First-principles data

crystal & space group & functional & result \\
\hline
VCr$_2$Si & P4$_2$/mmc & DFT (r2SCAN) & formation energy -0.31 eV per atom \\
NaScSiS$_4$ & P2$_1$/m & DFT (r2SCAN) & electrons per atom (filled shells, Sc 3d) 1.5; electrons per atom (filled shells, Si 3p) 2.2; electrons per atom (filled shells, S 3p) 4.8; band centre from the valence band top (filled shells, S 3p) -2.34 eV \\
Hf$_2$ZrNi$_4$As$_4$ & Pm & DFT (r2SCAN) & plasma frequency 1.08 eV; rms Fermi velocity 2.23 ×10⁵ m/s; resistivity times mean free path 102 ×10⁻¹⁶ Ω m²; lowest plasma frequency 0.82 eV; highest plasma frequency 1.25 eV; resistivity times mean free path along best axis 74.6 ×10⁻¹⁶ Ω m² \\
Y$_6$Ir$_2$Sn & Immm & DFT (r2SCAN) & mean interband ε2 from 800 to 2500 nm 34 \\